rev-vdW-DF2 predicts that the reaction AlH(Me-amd)* → AlH* + Me-amd* on Al/Cu-terminated η2-CuAl(001) (axes b < c < a) (Me-amd: N,N'-dimethylacetamidinate) has a transition-state Al–N bond length for the bond being broken of 2.73 angstrom, an abs(ν_imag) at the TS, rigid slab of 61 1/cm, a q_ads(TS), net Bader charge of -0.98 e and a zero-point energy correction to the forward activation energy of 0.01 eV.

PBEsol (partly with r2SCAN force constants) + T-matrix gives interstitial V in diamond cubic Si (Fd-3m) (charge +2, 3 unpaired electrons) (remark: not checked against measurements; leaves out scattering by the defect's spin or reorientation) a frequency of the lowest phonon-scattering resonance, sharp or broad, determined from scattering phase shifts of 6.3 THz.

r2SCAN ΔSCF gives a Ga atom (with a share of the trapped electrons; neighbours O at 1.84, 1.87 and 1.90 Å; nearest metal In at 2.63 Å; 1.93 Å from the defect) at an O vacancy (charge 0; the missing O was bonded to 1 In, 1 Ga and 2 Zn; nearest metals In at 1.6 Å, Ga at 1.9 Å, Zn at 2.1 Å, Zn at 2.1 Å and Zn at 3.5 Å) in amorphous multicomponent oxide with In, Ga and Zn cations in a mole ratio of 1:3:6 (remark: not checked against measurements; a learned potential made the glass) a Ga 2p core-level binding energy shift relative to the Ga average in the defect-free film of -0.03 eV.

r2SCAN on r2SCAN+rVV10 geometries predicts that a surface As atom (bonded to 3 Ga, and to Pt of the adsorbate; 0.2 Å below the adsorbate-free surface's top heavy atom) beside intact adsorbed Pt(MeCp)Me3 on bare (110) face of GaAs (adsorbate coverage of 0.74 per nm²) (remark: partly dissociated, with a bond stretched by over 18%) has an atoms-in-molecules (AIM) charge on As in the ground state of -0.59 e and a Bader charge of As with the core hole (hole charge included) of -0.68 e.